Calculated properties

Within DFT-r2SCAN, mu-Co6Ta7 (+2% uniaxial deformation along [0001]) is found to have an average volume per atom of 14.2 Å3/atom.
CoIrMo2 (P4/mmm, No. 123) was studied in DFT-r2SCAN, where its average volume per atom equals 13.8 Å3/atom.
Within optPBE-vdW, sigma-phase AlTa2 (uniaxially strained by +1% along [100], zero transverse strain) is found to have an average DOS within approximately ±0.4 eV of the Fermi level of 0.648 states/eV per atom.
Within PET-MAD-S 1.6 (machine-learned potential), Ra4SrTe5 (R-3m, No. 166) is found to have an elastic stiffness constant C44 of 20.30 GPa, a ν_VRH of 0.273, a polycrystalline longitudinal elastic wave velocity vl of 2.745 km/s, a polycrystalline shear wave velocity of 1.534 km/s and a ΘD (elastic) of 142.2 K.